Calculated properties

formula	space group	system	theory	calculated VBM–CBM gap [eV]
Al₅N₂As₂Sb	#160	-	HSE06	0.00
VCoGe	Pnma	-2.4% biaxial strain in the (001) plane	r2SCAN	0.00
post-aragonite SrCO3	Pmmn	-	RS-DDH	8.01
Cd4Hg3S6Se	R3m	-	SCAN	0.24